Computed values

crystal  case  theory  remark  result
isolated neutral Kr–Mo atom pair  lowest-energy electronic solution found, vs. two non-interacting atoms  scalar-relativistic MP2  not checked against measurements  interatomic potential energy U(r) at r = 0.45 Å 3215.4 eV; interatomic potential energy U(r) at r = 0.5 Å 2298.2 eV; interatomic potential energy U(r) at r = 0.6 Å 1242.8 eV; interatomic potential energy U(r) at r = 0.7 Å 737.0 eV; interatomic potential energy U(r) at r = 0.8 Å 464.2 eV; interatomic potential energy U(r) at r = 0.9 Å 299.8 eV
isolated neutral Li–Pd atom pair  lowest-energy electronic solution found, vs. two non-interacting atoms  scalar-relativistic ωB97M-V  not checked against measurements  interatomic potential energy U(r) at r = 1.4 Å 2.980 eV; interatomic potential energy U(r) at r = 1.5 Å 1.515 eV; interatomic potential energy U(r) at r = 1.6 Å 0.523 eV; interatomic potential energy U(r) at r = 1.8 Å -0.615 eV
an isolated pair of neutral Na and Cl atoms  lowest electronic state found, relative to the separate atoms  scalar-relativistic ωB97M-V  not checked against measurements  interatomic potential energy U(r) at r = 0.9 Å 68.19 eV; interatomic potential energy U(r) at r = 1 Å 46.16 eV; interatomic potential energy U(r) at r = 1.1 Å 32.22 eV; interatomic potential energy U(r) at r = 1.2 Å 22.58 eV; interatomic potential energy U(r) at r = 1.3 Å 15.29 eV; interatomic potential energy U(r) at r = 1.4 Å 9.581 eV
isolated neutral Na–Ba atom pair  lowest-energy electronic solution found, vs. two non-interacting atoms  scalar-relativistic CCSD(T)  not checked against measurements  interatomic potential energy U(r) at r = 0.5 Å 1157.8 eV; interatomic potential energy U(r) at r = 0.6 Å 687.5 eV; interatomic potential energy U(r) at r = 0.7 Å 423.0 eV; interatomic potential energy U(r) at r = 0.8 Å 261.3 eV; interatomic potential energy U(r) at r = 0.9 Å 165.8 eV; interatomic potential energy U(r) at r = 1 Å 109.8 eV
isolated neutral Zr–Os atom pair  lowest-energy electronic solution found, vs. two non-interacting atoms  scalar-relativistic ωB97M-V  not checked against measurements; lacks spin-orbit coupling, which matters here  interatomic potential energy U(r) at r = 1.1 Å 132.7 eV; interatomic potential energy U(r) at r = 1.2 Å 78.42 eV; interatomic potential energy U(r) at r = 1.3 Å 44.98 eV; interatomic potential energy U(r) at r = 1.4 Å 24.28 eV; interatomic potential energy U(r) at r = 1.5 Å 11.60 eV; interatomic potential energy U(r) at r = 1.6 Å 4.003 eV
isolated neutral Ti–Cd atom pair  lowest-energy electronic solution found, vs. two non-interacting atoms  scalar-relativistic Hartree-Fock  not checked against measurements  interatomic potential energy U(r) at r = 0.3 Å 7068.6 eV; interatomic potential energy U(r) at r = 0.35 Å 4757.4 eV; interatomic potential energy U(r) at r = 0.4 Å 3332.8 eV; interatomic potential energy U(r) at r = 0.45 Å 2407.9 eV; interatomic potential energy U(r) at r = 0.5 Å 1789.1 eV; interatomic potential energy U(r) at r = 0.6 Å 1018.6 eV
isolated neutral Rh–In atom pair  lowest-energy electronic solution found, vs. two non-interacting atoms  scalar-relativistic LDA  not checked against measurements  interatomic potential energy U(r) at r = 0.35 Å 8563.4 eV; interatomic potential energy U(r) at r = 0.4 Å 5880.0 eV; interatomic potential energy U(r) at r = 0.45 Å 4223.5 eV; interatomic potential energy U(r) at r = 0.5 Å 3133.8 eV; interatomic potential energy U(r) at r = 0.6 Å 1786.5 eV; interatomic potential energy U(r) at r = 0.7 Å 1017.4 eV
an isolated pair of neutral Tc and Cs atoms  lowest electronic state found, relative to the separate atoms  scalar-relativistic LDA  not checked against measurements  interatomic potential energy U(r) at r = 1.4 Å 48.05 eV; interatomic potential energy U(r) at r = 1.5 Å 30.91 eV; interatomic potential energy U(r) at r = 1.6 Å 19.36 eV; interatomic potential energy U(r) at r = 1.8 Å 6.449 eV; interatomic potential energy U(r) at r = 2 Å 1.129 eV; interatomic potential energy U(r) at r = 2.2 Å -0.705 eV
isolated neutral Fe–Tl atom pair  lowest-energy electronic solution found, vs. two non-interacting atoms  scalar-relativistic Hartree-Fock  not checked against measurements; lacks spin-orbit coupling, which matters here  interatomic potential energy U(r) at r = 1 Å 188.1 eV; interatomic potential energy U(r) at r = 1.1 Å 124.5 eV; interatomic potential energy U(r) at r = 1.2 Å 84.36 eV; interatomic potential energy U(r) at r = 1.3 Å 57.25 eV; interatomic potential energy U(r) at r = 1.4 Å 38.72 eV; interatomic potential energy U(r) at r = 1.5 Å 26.48 eV
an isolated pair of neutral C and Ca atoms  lowest electronic state found, relative to the separate atoms  scalar-relativistic PBE0  not checked against measurements  interatomic potential energy U(r) at r = 0.1 Å 8946.8 eV; interatomic potential energy U(r) at r = 0.125 Å 6293.7 eV; interatomic potential energy U(r) at r = 0.15 Å 4658.2 eV; interatomic potential energy U(r) at r = 0.2 Å 2781.4 eV; interatomic potential energy U(r) at r = 0.25 Å 1765.6 eV; interatomic potential energy U(r) at r = 0.3 Å 1171.9 eV
an isolated pair of neutral Mg and Cl atoms  lowest electronic state found, relative to the separate atoms  scalar-relativistic LDA  not checked against measurements  interatomic potential energy U(r) at r = 0.125 Å 10352.4 eV; interatomic potential energy U(r) at r = 0.15 Å 7598.6 eV; interatomic potential energy U(r) at r = 0.2 Å 4429.0 eV; interatomic potential energy U(r) at r = 0.25 Å 2780.1 eV; interatomic potential energy U(r) at r = 0.3 Å 1863.0 eV; interatomic potential energy U(r) at r = 0.35 Å 1322.8 eV
isolated neutral Ar–W atom pair  lowest-energy electronic solution found, vs. two non-interacting atoms  scalar-relativistic MP2  not checked against measurements; lacks spin-orbit coupling, which matters here  interatomic potential energy U(r) at r = 1.6 Å 12.19 eV; interatomic potential energy U(r) at r = 1.8 Å 5.542 eV; interatomic potential energy U(r) at r = 2 Å 2.797 eV; interatomic potential energy U(r) at r = 2.2 Å 1.482 eV; interatomic potential energy U(r) at r = 2.4 Å 0.755 eV; interatomic potential energy U(r) at r = 2.6 Å 0.394 eV